Compound; Space group; System; Method; Remark; Mean phonon-defect scattering rate from the force-constant change alone (2 THz) [ns⁻¹]; Mean phonon-defect scattering rate from the force-constant change alone (3 THz) [ns⁻¹]; Mean phonon-defect scattering rate from the force-constant change alone (4 THz) [ns⁻¹]; Mean phonon-defect scattering rate from the force-constant change alone (6 THz) [ns⁻¹]; Mean phonon-defect scattering rate from the force-constant change alone (8 THz) [ns⁻¹]; Mean phonon-defect scattering rate from the force-constant change alone (12 THz) [ns⁻¹]
3C-SiC; F-43m; Au on Si's site, neutral, 3 unpaired electrons, 1e20 defects/cm³; PBEsol (partly with r²SCAN force constants) + T-matrix and Boltzmann transport; "the same calculation in r2SCAN missed its lab check; leaves out scattering by the defect's spin or reorientation; from a small supercell, whose images affect the defect strongly"; 0.083; 0.49; 2.0; 41; 120; 86